Simulation summary

1. Hf2Si2O5N2 in the amorphous state, reaction Si-N + H2 → Si-H + H-N of one molecule with one Si-N bond, at one 1.74 Å bond picked as typical, with the attacked Si bonded to 1 O and 3 N, and the leaving N to 2 Si and 1 Hf at angles of 91° and 138° to the bond, in the product: r2SCAN+rVV10 (remark: a learned potential made the glass; the attacked bond doesn't fully break) Si(attacked)–N(leaving) distance 2.05 angstrom, internuclear distance r between the target silicon and the molecule's hydrogen atom that attacks it 1.49 angstrom, H–H separation between the attacking and transferring atoms of the molecule 3.29 angstrom, r(leaving N···transferred H) 1.03 angstrom
2. a-SiCN:H with 21 at.% H (modeled as Si46N32C26H28), reaction Si-N + H2 → Si-H + H-N of one molecule with one Si-N bond, at one 1.87 Å bond picked for a low transition state, with the attacked Si bonded to 3 N and 1 C, and the leaving N to 3 Si at angles of 108° and 133° to the bond, in the product: r2SCAN+rVV10 (remark: the glass is a bond-switching model) Si(attacked)–N(leaving) distance 2.91 angstrom, internuclear distance r between the target silicon and the molecule's hydrogen atom that attacks it 1.49 angstrom, H–H separation between the attacking and transferring atoms of the molecule 1.50 angstrom, r(leaving N···transferred H) 1.02 angstrom